Calculated properties

| crystal | space group | method | remark | energy of mixing from BeCdSn2As4 and BeCdPb2As4 in the I-4 structure [meV/atom] |
|---|---|---|---|---|
| Be2Cd2Sn3PbAs8 | C2 | HSE06 | doubtful: it includes the strain energy of another functional's geometry | -1.946 |
| BeCdSnPbAs4 | C2 | r2SCAN | - | 7.403 |